single Rh adatom at a B-type step on Rh(111) with Ni in every other edge site; DFT-PBEsol (remark: the same calculation in r2SCAN+rVV10 missed its lab check on barriers; functionals disagree on its spin; the added element's arrangement is assumed); hopping activation energy on the upper side of the step, on the terrace: 0.205 eV; hop barrier for an adatom attached at the step's foot, moving along the step: 0.569 eV; hopping barrier for interlayer transport down the step, measured from the upper-edge site: 0.641 eV; Ehrlich-Schwoebel (ES) barrier, hopping mechanism, as descent saddle minus terrace saddle: 0.422 eV; energy barrier for an adatom at the upper step edge to descend by exchange with a step-edge atom: 0.196 eV; Ehrlich–Schwöbel barrier via atomic exchange (saddle-point energy at the step minus that on the terrace): -0.023 eV
a parallel bilayer of SnSe2 on ZrSe2 in AbC CaB stacking, sites lettered from the bottom, anions in capitals, strained to a common lattice; optB86b-vdW (remark: not checked against measurements); potential step (top vacuum minus bottom vacuum): 128.2 mV
gas-phase reaction B(tBu)3 → B(tBu)2 + tBu; a collision-limit estimate on r²SCAN-D4//PBE0-D3(BJ) (remark: not checked against measurements); upper bound on log10(k∞/s⁻¹) at 200 °C: -6.9; upper bound on log10(k∞/s⁻¹) at 300 °C: -1.9; upper bound on log10(k∞/s⁻¹) at 400 °C: 1.7
t-phase (P42/nmc) Hf$_{0.5}$Zr$_{0.5}$O$_2$ with an uncompensated O-vacancy concentration of 4.69% of O sites, 0 GPa, Hf$_{16}$Zr$_{16}$O$_{61}$ quasirandom supercell, single configuration; DFT-HSE06 (remark: the same calculation in r2SCAN+rVV10 missed its lab check); ⟨ε^S⟩, static relative permittivity: 58.7; minimum principal static dielectric constant (clamped, constant strain): 18.3; middle principal static relative permittivity at fixed strain: 71.0; greatest principal value of the static relative permittivity tensor at zero strain change: 86.9
initially bare Cu(111), after adsorbing 4.6 I per nm², removal of one surface atom as Cu(g), 0.66 nm² cell; RPBE//r²SCAN+rVV10 (remark: not checked against measurements; an upper bound); E$_{rem}$, lowest value among the sites found, any ligands sourced from the surface: 3.40 eV
W(CO)$_6$ on the 0.25 ML hcp-O (2×2) precovered Ru(0001) surface, coverage 0.99 per nm², reacted: split into WC5O5 (on Ru) and CO (on Ru), 1 W-C bond opened; vdW-DF2 (remark: not checked against measurements; other products may be lower); reactive adsorption energy E$_{ads}$ vs. gas-phase adsorbate (more negative = stronger binding): -1.14 eV
bare Mo(110), surface Mo atom (bonded to 10 Mo, and to 3 C of the adsorbate; 0.1 Å above the adsorbate-free surface's top heavy atom) beside reacted PhSH (split into C6H5S (on Mo) and H (on Mo)), coverage 0.89 per nm²; r²SCAN+rVV10 (remark: other products may be lower); shortest Mo–Mo bond length: 2.71 angstrom; max. Mo-Mo bond distance: 3.17 angstrom; smallest r(Mo–C) to the adsorbed species: 2.21 angstrom; max. Mo-C bond length (substrate-adsorbate): 2.60 angstrom
Ge(100)-(2×1), with one OH and one H on each dimer, and every OH on the same side of the row, band of the O-H stretch of OH bonded to Ge (2 modes per cell) at the reacting site before the step O-H* + Hf(NMe2)4 → O-Hf(NMe2)3* + HNMe2, 1.3 nm² cell; r²SCAN+rVV10; avg. bond length (stretching bonds): 0.965 angstrom; Cartesian force constant of the bonded pair projected onto the bond axis: 48.8 eV/Å²
a free-standing (011) film of 8 cation layers cut from polar orthorhombic (Pca21) Hf0.5Zr0.5O2, polar axis c, Hf and Zr in alternate planes, with 1 × (O replaced by N on the positive face and O replaced by F on the negative face) per 37 Å² cell; r²SCAN+rVV10 (remark: not checked against measurements); relaxation of the metal-layer spacing d_7,8 compared with the bulk crystal (first layer on the positive side of the polarization): -9.5 %
aqueous Ge-H bond hydrolysis in Ge(GeH$_3$)$_2$F-H (a Ge model cluster), pure water, 3 explicit water molecules added, via the associative pathway; B3LYP-D4/C-PCM (remark: this method missed its lab check; ωB97M-V's barriers for Ge and SiGe are far above those from measured etch rates); G(top) − G(bottom) at 25 °C for the two points that set the ωB97M-V barrier: 140.1 kJ mol⁻¹
Si–O bond cleavage at Si(OH)$_2$-O in the Si(OH)$_2$O(SiH$_2$O)$_2$ ring (a cluster model of strained SiO$_2$) by H$_3$PO$_4$ in aqueous solution, associative pathway, 3 additional explicit waters, etchant concentration 1 mol/L; r²SCAN-D4/SMD//B3LYP-D4 (remark: this method missed its lab check); reactant-complex free energy at 25 °C, referenced to the free reactants: 9.6 kJ mol⁻¹; Gibbs free energy change at 25 °C from the separated reactants to transition state 1 (Si-O bond-forming step): 60.6 kJ mol⁻¹; Gibbs free energy at 25 °C of adduct intermediate Int1 referenced to the infinitely separated reactants: 42.9 kJ mol⁻¹; relative free energy of the second transition structure (H transfer) at 25 °C, with the sum of the isolated reactants set to zero: 47.6 kJ mol⁻¹; relative Gibbs energy of the adduct INT2 (25 °C, separated reactants as zero): 46.6 kJ mol⁻¹; G$_{rel}$ of TS3 (breaking Si···O bond, 2 H transfers, zero at separated reactants, 25 °C): 63.7 kJ mol⁻¹
bare W(110), bis(tert-butylimido)bis(dimethylamido)molybdenum adsorbed on a full inhibitor layer of 3-hexyne (bound by hexyne → C6H9* + ½ H2; 3.4 per nm²), less one molecule per cell,, 1.48 nm² cell; r²SCAN+rVV10 (remark: not checked against measurements); adsorption energy of the intact molecule, negative when bound: -0.94 eV
wurtzite GaN (P63mc), vacancy on Ga's site, charge -3, no free-carrier scattering, 1e20 defects/cm³; PBEsol (partly with r²SCAN force constants) + T-matrix and Boltzmann transport (remark: the same calculation in r2SCAN missed its lab check on dopants that give free carriers; the defect's scattering is probably a little low; a lower structure may have been missed; this charge state may not be the stable one); average phonon-defect scattering rate at 1 THz: 0.33 ns⁻¹; average phonon-defect scattering rate at 1.5 THz: 1.7 ns⁻¹; average phonon-defect scattering rate at 2 THz: 5.6 ns⁻¹; average phonon-defect scattering rate at 3 THz: 34 ns⁻¹; average phonon-defect scattering rate at 4 THz: 140 ns⁻¹; average phonon-defect scattering rate at 6 THz: 98 ns⁻¹
the reaction CH3O* → HCHO* + H* on Pt(111); harmonic transition-state theory on RPBE//rev-vdW-DF2; log10 k$_{fwd}$ (s⁻¹) at 200 °C: 13.0; log10 k$_{fwd}$ (s⁻¹) at 300 °C: 13.0; log10 k$_{fwd}$ (s⁻¹) at 400 °C: 13.0; log10 of the reverse rate constant in s⁻¹ at 300 °C, per site at unit coverages: 9.7
gas-phase ion-pair formation e⁻ + In(dmp) → In⁻ + dmp⁺ (rearranged) + e⁻, dmp: 3-dimethylaminopropyl; B2GP-PLYP-D3(BJ)//ωB97X-D3(BJ) (remark: not checked against measurements; an atom's spin-orbit lowering may be too small); reaction threshold energy from thermochemistry at 0 K: 7.21 eV
splitting of adsorbed SiHN(C(CH$_3$)(NCH$_3$))(CH$_3$) into surface-bound SiH and N,N'-dimethylacetamidinate fragments on the NiSi$_2$(111) face terminated by silicon, Me-amd: N,N'-dimethylacetamidinate; optB88-vdW//rev-vdW-DF2 (remark: not checked against measurements); reaction energy for separately adsorbed reactants and products: -0.01 eV
neutral Ga atom interacting with a neutral Ba atom in vacuum, most stable electronic state found, E = 0 for the dissociated atoms; scalar-relativistic PBE0 (remark: not checked against measurements); interaction energy at a separation of 0.3 Å: 10162.5 eV; interaction energy at a separation of 0.35 Å: 6874.6 eV; interaction energy at a separation of 0.4 Å: 4794.3 eV; interaction energy at a separation of 0.45 Å: 3364.6 eV; interaction energy at a separation of 0.5 Å: 2429.0 eV; interaction energy at a separation of 0.6 Å: 1363.9 eV
aqueous cleavage of the Ti-N bond of Ti(OH)3-NHTi(OH)3 (a cluster model of the oxidised surface of a nitride of Ti) by oxalic acid, extra explicit waters: 3, etchant: 1 M, path: new group binds to the metal first; ωB97M-V/C-PCM//B3LYP-D4 (remark: this method missed its lab check; includes the metal's uptake of water; the metal may hold too few waters; forms with a further bridge, which can be much lower, were left out); reactant-complex free energy at 25 °C, referenced to the free reactants: 0.3 kJ mol⁻¹; G(TS1) − G(separated reactants) for Ti–O bond formation with H transfer at 25 °C: -5.0 kJ mol⁻¹; Gibbs energy change at 25 °C from the separated reactants to the first intermediate (bond uncleaved, metal bearing a new group other than water): -24.6 kJ mol⁻¹; free energy of the second transition state (formation of the Ti–O bond) relative to the isolated reactants at 25 °C: -7.2 kJ mol⁻¹; Gibbs free energy of the second intermediate (bond intact, new non-water ligand on the metal) relative to the separated reactants at 25 °C: -102.5 kJ mol⁻¹; relative Gibbs energy of the post-reaction complex (25 °C, separated reactants as zero): -137.4 kJ mol⁻¹
CH$_3$N(CH$_2$)CH$_2$CH$_2$N(CH$_3$)CH$_3$ on the Al/Co-terminated (110) surface of CoAl; rev-vdW-DF2; intra-adsorbate C–C bond length: 1.53 angstrom
the Σ25 (430)[001] symmetric tilt grain boundary in diamond-cubic Si; DFT-r2SCAN (remark: not checked against measurements; may depend on the cell's size); reversible work of separation into plain, relaxed crystal faces: 2.72 J m⁻²
a stack of WSe2, MoSe2 and WSe2 (bottom to top) in AbA BcB CaC stacking, sites lettered from the bottom, anions in capitals, strained to a common lattice; optB86b-vdW (remark: not checked against measurements); lattice constant a: 3.295 angstrom; per-interface interlayer cohesive energy: 24.90 meV Å⁻²; potential step (top vacuum minus bottom vacuum): -102.7 mV; 2D sheet polarization normal to the plane (positive toward the top): -0.909 pC/m
tungsten mononitride (WN) (Pm-3m, cubic), one H atom captured by the W monovacancy, H adjacent to 3 W, with N of the host shifted off the regular lattice sites; r²SCAN+rVV10 on rescaled r²SCAN geometries (remark: not checked against measurements); binding energy E$_b$ between the vacancy and the H interstitial (zero-point vibrations omitted, positive if binding is favourable): 0.75 eV; H–vacancy binding energy (relative to interstitial H, positive for attraction, with r2SCAN ZPE correction): 0.70 eV
bare m-HfO$_2$(-111) surface, surface O atom (bonded to H and 2 Hf; 0.1 Å above the adsorbate-free surface's top heavy atom) beside reacted hexafluoroacetylacetone (enol) (split into C5HF6O2 (on Hf) and H (on O)), surface coverage 0.76 nm⁻²; r²SCAN+rVV10 (remark: other products may be lower); O–H bond length: 0.96 angstrom; shortest O–Hf bond length: 2.16 angstrom; O-Hf bond length (max): 2.20 angstrom
interstitial H in amorphous In-Ga-Zn oxide (In:Ga:Zn = 10:1:1), 177-atom sample no. 5, Fermi level at the conduction band minimum, against ½H2; DFT-HSE06 (remark: a learned potential made the glass; not checked against measurements); ΔE$_f$ of the most stable configuration among the sites, q = +1: -1.78 eV; formation energy at the energetically preferred site for net charge -1, taking only the hydride form for the -1 state: 1.02 eV
third transition state in the aqueous cleavage of the Si-N bond of Si(NHSiH3)(NH2)2-NHSiH3 (a cluster model of silicon nitride) by HF with H3O⁺, 3 further explicit waters, etchant at 1 mol/L, its parts already together, associative path; at this point: H transfer; ωB97M-V/SMD//B3LYP-D4; Si(central)–N(leaving) Wiberg index: 0.63; IAO net charge q(Si) of the central atom: 1.75 e; IAO charge on the leaving N: -1.15 e
(0001) facet of LaF$_3$, ligand transfer F* + Sn(acac)2 → acac* + SnF(acac), which hands acac to a top La atom (originally bonded to 9 F), lateral cell area of 1.33 nm²; r²SCAN+rVV10 (remark: the saddle covers only a later part of the step); q$_{Bader}$(F, reacting atom) at the TS: -0.79 e; q$_{Bader}$(Sn, reacting atom) at the TS: 1.52 e
gaseous BeI2⁺, doublet, cation of: beryllium diiodide; ωB97X-D3(BJ); Hirshfeld charge q(Be): 0.34 e; Hirshfeld q$_{min}$(I): 0.11 e; most positive Hirshfeld charge on a single I atom: 0.55 e; Hirshfeld spin population on the Be atom: 0.00; lowest Hirshfeld atomic spin density among the I atoms: 0.11; most positive spin population of an individual iodine atom from Hirshfeld analysis: 0.89
polar orthorhombic (Pca21) Hf0.5Zr0.5O2 with Zn on 3.12% of the cation sites and compensating vacancies on 1.56% of the O sites, (111) film at 0% biaxial strain, one quasi-random Zr16Hf15ZnO63 cell, single domain, axis 1 the long one and 3 along the polarization as counted from fluorite; DFT-r2SCAN (remark: not checked against measurements); piezoelectric charge constant d$_{33}$,f of a clamped film, perpendicular to the film plane: -2.26 pm/V
amorphous MoO$_3$ with 4.1 × 10¹⁴ OH/cm² (model of Mo native oxide), (benzene)(1,3-cyclohexadiene)ruthenium adsorbed, in-plane cell area 1.46 nm², pressure of the gas 10 Pa; transition-state theory on HSE06-D3(BJ)//r²SCAN+rVV10 (remark: not checked against measurements; one patch of a glass that a learned potential made); log10 of the equilibrium fractional coverage by the intact molecule at 250 °C, ignoring reactions: -0.3
Hf$_{0.5}$Zr$_{0.5}$O$_2$:(Gd,F) in the polar Pca2₁ phase, 3.12% cation-site Gd and 1.56% anion-site F, 0 GPa, Zr$_{16}$Hf$_{15}$GdO$_{63}$F quasirandom supercell, single configuration; DFT (LDA) (remark: not checked against measurements); a-axis length: 5.207 angstrom; lattice constant b: 5.010 angstrom; cell length c: 5.030 angstrom
rock-salt TiC(001) / bcc Mo(110) junction, bottom-up sequence, lattice matching 5:7 (surface cells), largest strain 1.5%, in-plane rotation of close-packed rows 9° per successive crystal; r²SCAN + Landauer transport (remark: this method missed its lab check on sharp joins of pure metals; an idealized interface); AR: 6.64 fΩ m²; mean electron reflectivity (incidence from the lower TiC): 61.4 %; mean electron reflectivity seen from the upper Mo: 90.3 %; Landauer conductance per unit area: 0.1143 ×10¹⁵ S/m²
rhombohedral lithium metaniobate (R3c, rhombohedral), interstitial tantalum atom; DFT-r2SCAN; Q$_{Bader}$(Ta), q = +3: 2.59 e